Compound & Symmetry & System & Functional & Remark & Result \\
\hline
Ca₂Si & P-62m, hexagonal & - & r2SCAN & - & B_0 42 GPa \\
Mn₂Y₂O₅ & C2/m, monoclinic & - & r²SCAN+U & - & magnetic moment 0.00 μ_B/atom \\
FeKO₂ & Cc, monoclinic & - & the RPA on the spins' coupling (on r²SCAN+U's orbitals) & - & FM stabilisation energy in the random-phase approximation (RPA) -318 meV per magnetic atom \\
TiSc₂SrS₆ & P2₁2₁2₁, orthorhombic & - & r2SCAN & - & density 3.19 g/cm³; energy above the lowest-energy combination of other phases 23 meV per atom; energy of cohesion 5.27 eV/atom \\
Cu₅YO₄ & P2/c, monoclinic & - & r2SCAN & - & density 5.77 g/cm³; energy above the lowest-energy combination of other phases 44 meV per atom; energy of cohesion 4.80 eV/atom \\
SnNbTi₂ (102) surface & P4₂/mmc, tetragonal & - & r2SCAN & - & surface energy σ 1.81 J m-2 \\
IrMnLa₂N₄ & Pnma, orthorhombic & - & r2SCAN & - & volume per atom 14.4 A^3/atom \\
ZnRu₆Co₂V₃ & P-3m1, trigonal & - & r2SCAN & - & volume per atom 13.1 A^3/atom \\
TiMgLaN₃ & Imm2, orthorhombic & - & r2SCAN & - & magnetic moment 0.00 μ_B/atom \\
perovskite CoSrO₃ & - & j: 1.05, double counting: following, bands: r2scan, kelvin: 600 & r²SCAN+DMFT at 600 K with J = 1.05 eV, paramagnetic & - & E_g (DMFT, paramagnetic) 0.0 eV; DMFT long-time local moment along one axis in the paramagnetic state, maximum over sites 1.03 μB; maximum root-mean-square z component of the instantaneous local moment in DMFT 1.65 μB \\
VAu₂Sb & I4/mcm, tetragonal & - & r²SCAN+rVV10 & - & volume per atom 19.2 A^3/atom \\
V₃As₂Se₃ & P6₃/mmc, hexagonal & - & r²SCAN+rVV10 & - & largest atomic magnetic moment 1.60 μB; magnetization 0.00 T; absolute spin polarisation at the Fermi level 0.00 %; magnetic energy difference ΔE = E_other − E_FM (lowest-energy other order) -66 meV per magnetic atom \\
CoIr2S5 & P21/m & - & r²SCAN+rVV10 & - & volume per atom 16.9 A^3/atom \\
Cr2V3N3 & I4/mmm & - & r2SCAN & - & density 6.32 g/cm³; energy above the lowest-energy combination of other phases 79 meV per atom; energy of cohesion 5.36 eV/atom; electronic DOS g(E_F) 0.43 per eV per atom \\
AuCr₂C & P6₃/mmc, hexagonal & double counting: fixed, bands: pbesol, kelvin: 600 & PBEsol+DMFT at 600 K with a fixed double counting & - & relative DMFT spectral weight of the magnetic ions at the poorer gap edge (taken as 0 for no gap or a gap set by a wide band) 0.00 % \\
Ba₂Sb (103) surface & I4/mmm, tetragonal & - & r²SCAN+rVV10 & - & surface energy σ 0.48 J m-2 \\
Fe3Al2Si & P-3m1 & double counting: fixed, bands: r2scan, kelvin: 600 & r²SCAN+DMFT at 600 K with a fixed double counting, paramagnetic & - & E_g (DMFT, paramagnetic) 0.0 eV; m*/m_DFT from DMFT 1.40; DMFT Sommerfeld coefficient C_el/T per formula unit 19.6 mJ/(mol K²); DMFT long-time local moment along one axis in the paramagnetic state, maximum over sites 0.30 μB; maximum root-mean-square z component of the instantaneous local moment in DMFT 1.59 μB \\
GaFe₃O₆ & Cm, monoclinic & - & r²SCAN+U & - & B_0 167 GPa \\
RuBaKH₆ & I-4m2, tetragonal & - & HSE06 & - & calculated E_gap 2.03 eV \\
MnWO₇Se & P-3, trigonal & - & r²SCAN+U+rVV10 & - & ΔE_f -1.63 eV/atom \\
LiCa3Ni2N3 & Cccm & - & r2SCAN & the magnetic order is undecided & magnetic moment 0.22 μ_B/atom \\
SnMnIr₂ & I4/mmm, tetragonal & - & r2SCAN & - & magnetic moment 0.00 μ_B/atom \\
V₂ZrS₅ & C2/m, monoclinic & - & r²SCAN+rVV10 & the magnetic order is undecided & magnetic moment 0.47 μ_B/atom \\
CoFe₂ & I4/mmm, tetragonal & - & r²SCAN with spin-orbit coupling in second variation & - & r2SCAN orbital moment on the atom with the largest magnetic moment 0.044 μB \\
Sc7Pd3H8 & P4/mmm & - & r2SCAN & - & volume per atom 11.9 A^3/atom \\
ZnGe₂(NH₃)₂(CH₃)₂S₄ & I2₁2₁2₁, orthorhombic & - & HSE06 & - & calculated direct band gap 4.07 eV; density 1.36 g/cm³; energy above the lowest-energy combination of other phases 20 meV per atom \\
SnSc₂Se₅ & P-1, triclinic & - & r²SCAN+rVV10 & - & volume per atom 25.8 A^3/atom \\
BaTe₂O₇ & Imma, orthorhombic & - & r2SCAN & - & calculated E_gap 1.57 eV \\
ZnPdGa2Te5 & P21/m & - & r²SCAN+rVV10 & - & ΔE_f -0.42 eV/atom \\
ZrPdCa₂O₆ & P2₁/c, monoclinic & - & r2SCAN & - & magnetic moment 0.00 μ_B/atom \\
Zn₂OsMn₄MoC (100) surface & Pmmm, orthorhombic & - & r2SCAN & - & surface energy σ 1.96 J m-2 \\
GaAgTeI₂ & Cm, monoclinic & - & r²SCAN+rVV10 & - & ΔE_f -0.40 eV/atom \\